Calculated properties

amorphous HfO2 with 6.7 OH per nm², surface Hf atom (bonded to 7 O, and to O of the adsorbate; 3.3 Å below the adsorbate-free surface's top heavy atom) beside reacted MeSO3H (split into CH3O3S (on Hf) and H (on O)), coverage 0.84 per nm² / r²SCAN ΔSCF on r²SCAN+rVV10 geometries (remark: its lab check passed, but had no case like this; one small patch, and a learned potential made the glass; other products may be lower; less sure for a transition metal in a compound) / Hf 4f7/2 CLS relative to the substrate component 0.41 eV / initial-state Hf 4f7/2 chemical shift referenced to the substrate signal 0.36 eV / final-state (screening) contribution to the Hf 4f7/2 binding energy shift from the substrate line 0.05 eV